Task: estimate the DFT (PBEsol) result for Pb_1 on Rh(110) (remark: the same calculation in r2SCAN+rVV10 missed its lab check on barriers).
Answer: hopping diffusion barrier in the easiest direction 0.370 eV, hopping diffusion barrier in the second easiest direction 1.158 eV and barrier for exchange with a surface atom 1.046 eV